Simulation summary

With hybrid DFT (HSE06), we obtain for KLa2NbO6 [C2/m] (+2% biaxial strain in the (001) plane) a computed lowest direct band-gap energy E_dir of 5.323 eV, a strain energy of 7.316 meV atom⁻¹ and a mean in-plane normal stress in the tension-positive convention of 3.575 GPa.
With hybrid DFT (HSE06), we obtain for MgP [I4/mmm, #139] a computed lowest direct band-gap energy E_dir of 1.063 eV.